r2SCAN on r2SCAN+rVV10 geometries predicts that the reaction Si-N + H2O → Si-OH + H-N of one molecule with one Si-N bond in non-crystalline SiCN hydrogenated to 39 at.% H (cell formula Si36N22C28H54) (one Si–N bond (1.77 Å) selected for a low-lying TS, with 2 N and 2 C on the attacked Si, and 1 H and 2 Si on the leaving N, whose other bonds make angles of 116° and 118° with it) (remark: barely checked against measurements; the glass is a bond-switching model; probably about 0.2 eV too low, to judge by coupled cluster on molecules; leaves out any barrier to the bond's final parting) has a relative TS energy ΔETS (w.r.t. the gas-phase reactant and guest-free glass) of 0.53 eV and an activation energy relative to the molecule's lowest-energy state next to the bond of 0.82 eV.
PBE0-D3(BJ)//ωB97X-D3(BJ) gives TiCl3I → TiCl3 + I (gas phase) (remark: not checked against measurements) an energy required to break the bond at T = 0 K of 2.38 eV.
optB88-vdW//rev-vdW-DF2 predicts that atomic I adsorbed on Ru(0001) (remark: the same calculation in rev-vdW-DF2 missed its lab check on binding energies) has a harmonic free energy of adsorption at 10 Pa and 200 °C of -2.59 eV, a harmonic free energy of adsorption at 10 Pa and 300 °C of -2.38 eV and a harmonic free energy of adsorption at 10 Pa and 400 °C of -2.18 eV.
RPBE on rescaled r2SCAN geometries predicts that interstitial O in AlN2Ti in I4_1/amd (O on the N site with the host atom pushed off it, p(H2O) = p(H2) = 1 bar, assuming no compound formation) (remark: not checked against measurements) has a base-10 logarithm of the solid solubility of oxygen at 100 °C in atoms per matrix atom of -42.5, a base-10 logarithm of the solid solubility of oxygen at 400 °C in atoms per matrix atom of -24.5 and a base-10 logarithm of the solid solubility of oxygen at 800 °C in atoms per matrix atom of -16.0.
HSE06 + Boltzmann transport with a constant mean free path gives BPd3 in Pnma (relaxed using the r2SCAN functional, c the shortest axis and b the longest) (remark: the same calculation in r2SCAN missed its lab check) an initial slope dρ_H/dB of the ordinary Hall resistivity for B ∥ a at 295 K (negative if electron-like) of 0.493 ×10⁻¹⁰ m³/C, an ordinary Hall coefficient R0 at 295 K in a weak field parallel to b (negative for electron-like carriers) of 0.852 ×10⁻¹⁰ m³/C, an ordinary part of the weak-field Hall coefficient at 295 K for H//c (RH < 0 if electron-like) of -4.91 ×10⁻¹⁰ m³/C and an ordinary RH at 295 K (low-field limit, directional average, negative if electron-like) of -1.19 ×10⁻¹⁰ m³/C.
transition-state theory on ωB97M-V//r2SCAN+rVV10 predicts that the reaction aniline → NHPh* + H* (by N-H scission, opening one of the surface's Si-O bonds) on a-SiO2 slab with 4.1 surface OH per nm² (1.45 nm² periodic slab, gas held at 10 Pa) (remark: r2SCAN+rVV10 missed its lab check on sticking probabilities; one patch of a glass that a learned potential made; the slab has a lower form; with estimated vibrations) has a lg(k/s⁻¹) for the reaction starting from the adsorbed state, 250 °C of -5.4.
LAK gives PdSn3 in Cmce (r2SCAN structure, axes b < c < a) a (ρ₀λ)_a, constant mean free path of 18.6 ×10⁻¹⁶ Ω m², a b-axis ρ₀λ figure of merit in the constant-mean-free-path approximation of 18.3 ×10⁻¹⁶ Ω m², a ρ₀λ product along c (constant mean free path approximation) of 21.4 ×10⁻¹⁶ Ω m² and a resistivity × mean free path (constant MFP, based on direction-averaged conductivity) of 19.3 ×10⁻¹⁶ Ω m².
r²SCAN gives a silicon dangling bond back-bonded to three oxygen atoms near the interface of SiO2 with Si(111) (4.8 Å from interface 2 on the amorphous SiO2 side) (remark: one site in one model; one charge is only metastable; the same calculation in HSE06 missed its lab check) an E(+1/0) − EV, with EV of Si of -0.34 eV.
RPBE//rev-vdW-DF2 predicts that Ni(CH2CHCH2)(CH2CCH2)(a) → Ni(CH2CHCH2)(a) + CH2CCH2(a) at the Si-terminated NiSi2(111) surface (remark: this method puts whole depositions too far uphill) has a reaction energy at infinite separation of the adsorbed species of -0.60 eV.
r2SCAN+rVV10 gives polar orthorhombic (Pca21) ZrO2 (epitaxially strained to the (111) plane of the polar phase at -3% biaxial strain, in its own lowest-energy orientation) a mean Bader net atomic charge on zirconium of 2.68 e and a mean Bader net atomic charge on oxygen of -1.34 e.
DD-RSH-CAM predicts that a N dopant on a Te site in α-GeTe (remark: this method missed its lab check) has a highest stable charge state of 0.00 e and a lowest charge state that is stable of -1 e.
PBEsol + Landauer transport gives the asymmetric 48.9° grain boundary (1 -4 0)/(-10 -2 7) (Σ51) in bcc Mo (remark: the same calculation in r2SCAN missed its lab check) an areal resistance of 0.981 fΩ m², an electron reflection coefficient R (mean), (1 -4 0) side incidence of 56.3 %, an electron reflection coefficient R (mean), (-10 -2 7) side incidence of 54.0 % and an area-normalised Landauer conductance, G/A of 0.5620 ×10¹⁵ S/m².
r²SCAN gives interstitial Ag in 4H-CSi (net magnetization 1 μB (q = 0), 0 μB (q = -1), metastable geometry for q = 0) (remark: one charge is never the lowest (negative U); such energies were too low in their lab check) a vertical photoluminescence energy for electron capture at charge 0 of 0.49 eV, a vertical optical transition energy for electron ionization at q = -1 of 1.30 eV, a vertical emission energy for recombination of a valence band hole with the defect in charge state -1 of 1.30 eV and a vertical photoionization energy for hole emission from charge state 0 of 2.12 eV.
rev-vdW-DF2 gives the iridium (211) surface with adsorbed C2H4 (1.09 nm² surface supercell) a work function at a coverage of 0.9 per nm² of 5.13 eV, a mean net charge per adsorbate from Bader analysis, coverage 0.9 per nm² of -0.10 e, a work function at a coverage of 1.8 per nm² of 4.82 eV, a mean net charge per adsorbate from Bader analysis, coverage 1.8 per nm² of -0.12 e, a work function at a coverage of 2.7 per nm² of 4.57 eV and a mean net charge per adsorbate from Bader analysis, coverage 2.7 per nm² of -0.14 e.
DD-RSH-CAM predicts that a Ta dopant on a Dy site in Dy2O3 in Ia-3 (at the 24d position, 6 × O at ⟨d⟩ = 2.28 Å) (remark: spin-orbit coupling matters here, and is left out; less sure for a partly filled d or f shell; the host's gap may be too wide) has an acceptor ionization energy (0/−) of 6.16 eV and a (0/−) CTL below the CBM of 0.58 eV.
r²SCAN gives a Zn atom (bonded to 4 O; 3.99 Å from the defect) at interstitial H (charge -1; as a hydroxyl; nearest metals Zn at 2.3 Å, Zn at 2.5 Å, In at 2.6 Å, In at 2.6 Å and Ga at 3.0 Å) in amorphous InGaZnO4 (cooled at 3 K/ps) (remark: not checked against measurements; a learned potential made the glass; it may ionize in a larger cell; metals trap two of the electrons, and in HSE06 such forms are almost never as stable as charge +1; without the cell's charged background, about 0.2 eV higher per unit of positive charge; with the core hole its sign may differ) a ΔEB(Zn 1s, initial state) with respect to the pristine-film Zn average of 0.18 eV and an initial-state contribution to the Zn 1s binding energy shift, referenced to the same atom with no defect present of 0.07 eV.
B2GP-PLYP-D3(BJ)//ωB97X-D3(BJ) gives the gas-phase reaction e + InFI → InF + I⁺ + 2e (remark: not checked against measurements) a reaction threshold energy from thermochemistry at 0 K of 11.01 eV.
B2GP-PLYP-D3(BJ)//ωB97X-D3(BJ) gives the gas-phase electron–YO(OH) collision process yielding the Y(OH)⁺ fragment ion, a neutral O atom and 2 free electrons (remark: not checked against measurements) a reaction threshold energy from thermochemistry at 0 K of 12.19 eV.
RPBE//rev-vdW-DF2 predicts that the reaction Al(CH3)3Cl* + Cu* → Al(CH3)2Cl* + Cu(CH3)* on Al-terminated θ-CuAl2(001) (remark: this method puts whole depositions too far uphill; the surface itself rearranges) has a reaction energy at infinite separation of the adsorbed species of -0.43 eV.
B3LYP-D4/C-PCM with no outer waters predicts that the uncharged aqueous species [MoOF(OH)2(H2O)2] (distorted octahedral, S = 1/2) has a harmonic wavenumber of the highest-frequency mode of 3834 cm^-1.
r²SCAN predicts that an O atom (bonded to 4 In; 3.26 Å from the defect) at interstitial H (charge +1; as a hydroxyl; nearest metals In at 2.6 Å, In at 2.6 Å, Ga at 2.8 Å, In at 2.8 Å and In at 3.2 Å) in In-Ga-O in the amorphous phase (In:Ga at. ratio 3:1) (remark: not checked against measurements; a learned potential made the glass; includes a lasting rearrangement of the glass; without the cell's charged background, about 0.2 eV higher per unit of positive charge; with the core hole its sign may differ) has a ΔEB(O 1s, initial state) with respect to the pristine-film O average of 0.00 eV and an initial-state contribution to the O 1s binding energy shift, referenced to the same atom with no defect present of 0.01 eV.
ωB97X-D3(BJ) gives gaseous InClI⁺ (singlet, cation of: chloroiodoindium) an In partial atomic charge (Hirshfeld) of 0.87 e, a Cl partial atomic charge (Hirshfeld) of -0.05 e and an I partial atomic charge (Hirshfeld) of 0.18 e.
r2SCAN-D4//rev-vdW-DF2 predicts that gaseous Os3(CO)12 in the saturated vapor over solid Os3(CO)12 (molecular solid, space group: P21/c, formula units per primitive cell: 4) (remark: the same calculation in rev-vdW-DF2 missed its lab check on differences between like compounds; melting and decomposition are ignored; this method overstates metal-organics' vapor pressures, on average over tenfold) has a vapour-phase mole fraction at the temperature where the vapour pressure reaches 1 Torr of 1.
PBE0-D3(BJ) gives the gas-phase reaction GaH2(nPr) → GaH2 + nPr a R(Ga-C_LG) in the reactant, LG = leaving group of 1.964 angstrom, a total bond order to the leaving ligand (Wiberg-Mayer analysis) of 0.90, an inverse compliance constant of the breaking bond of 225 N/m, a Bader fragment charge of the leaving ligand before dissociation of -0.39 e and a vertical bond dissociation energy, electronic energy only of 339 kJ mol⁻¹.
r2SCAN+rVV10 gives the etch step CH3Cl(g) → CH3 (on 1 O) + Cl (on 1 Hf) (CH3Cl breaking its C-Cl bond) on bare amorphous HfO2 (1.19 nm² cell) (remark: one patch of a glass that a learned potential made) a ZPE correction to the activation energy from the adsorbed state of -0.03 eV, a difference in zero-point vibrational energy between the transition state and the separated reactants of 0.02 eV, a ZPE correction to E_ads before reaction of 0.05 eV and a change in zero-point energy from the separated reactants to the product of 0.06 eV.
PBEsol gives the bcc Mo(110) / 11 atomic planes of N-terminated rock-salt TiN(111) / bcc Mo(110) junction (listed from the bottom up, matched at 10:9:10 surface cells, strained by up to 0.9%, close-packed rows parallel) (remark: the same calculation in r2SCAN missed its lab check; an idealized interface) a W_adh (TiN/upper Mo) of 5.56 J m⁻².
B3LYP-D4/C-PCM gives the first transition state in the aqueous cleavage of the Si-O bond of Si(OH)3-OZr(OH)3 (a cluster model of a silicate of Zr) by HF (3 further explicit waters, etchant at 1 mol/L, associative path; at this point: Si-F forms and H transfer) a length of the Si–O bond to the leaving group of 1.696 angstrom, an imaginary frequency (absolute value) of 183 cm^-1, a forming Si–F bond distance of 2.259 angstrom and an angle between the forming bond and the leaving-group bond of 78 degrees.
optB88-vdW//rev-vdW-DF2 predicts that the reaction Ni(Me-amd)2* → Ni(CH3NC(CH3)NCH2)(Me-amd)* + H* on Ni-terminated δ-Ni2Si(100) (axes b < a < c) (Me-amd: N,N'-dimethylacetamidinate) (remark: this method puts whole depositions too far uphill) has a reaction energy at infinite separation of the adsorbed species of 0.25 eV.
B3LYP-D4/C-PCM gives the second transition state in the aqueous oxidation of the Si-H bond of Si(GeH3)F2-H (a cluster model of SiGe) by HO2⁻ (3 further explicit waters, etchant at 1 mol/L, multistep oxidation; at this point: H-O forms, Si-H breaks, O-O breaks and H transfer) a length of the Si–H bond to the leaving group of 1.606 angstrom and an imaginary frequency (absolute value) of 680 cm^-1.
PBEsol + Landauer transport predicts that the fcc Cu Σ3(112)[1-10] symmetric tilt GB with Ru solute (on Cu sites, solute coverage 1.6 atoms/nm²) (remark: the same calculation in r2SCAN missed its lab check on pure metals' clean boundaries; may not be converged) has a change in specific resistance relative to the clean grain boundary of 0.211 fΩ m², an areal resistance of 0.315 fΩ m², a mean electron reflection probability of 26.2 % and an area-normalised Landauer conductance, G/A of 0.8321 ×10¹⁵ S/m².
r2SCAN+rVV10 predicts that BH3 adsorbed on bare CoSi2(111), ending in a Si-Co-Si trilayer (coverage 0.91 per nm², intact) (remark: not checked against measurements; counts from the monomer, though the vapour can be largely dimers) has an electronic adsorption energy ΔE_ads, exothermic negative of -1.67 eV.
transition-state theory on HSE06-D3(BJ)//r2SCAN+rVV10 predicts that the reaction Ru(CO)3(dmbd·H)* + H2 → RuH(CO)3* + dmbd·H2 on amorphous Ta2O5 with 4.7 OH per nm², carrying the product of O-H* + Ru(dmbd)(CO)3 → O-Ru(CO)3(dmbd·H)* (1.27 nm² cell, gas at 10 Pa) (remark: not checked against measurements; one patch of a glass that a learned potential made; the precursor's own reaction is doubtful; the slab has a lower form) has an Ea for desorption of the gaseous product (Arrhenius, 250 °C) of 0.93 eV and a log10(k_des/s⁻¹) of the gaseous product at 250 °C of 9.2.